According to r2SCAN, Ba3Al3Si2 (Cmcm) has a wavelength at the reflectance minimum of 450 nm and a dip reflectivity R_dip of 41 %.
According to r2SCAN, YNi2Ir3 (P6/mmm) has a wavelength at the reflectance minimum of 480 nm and a dip reflectivity R_dip of 61 %.
At the r2SCAN level, Zr3PtP (Cmcm) shows a wavelength at the reflectance minimum of 410 nm and a dip reflectivity R_dip of 37 %.
According to r2SCAN, CeReH9 (P63/mmc) has a wavelength at the reflectance minimum of 520 nm and a dip reflectivity R_dip of 11 %.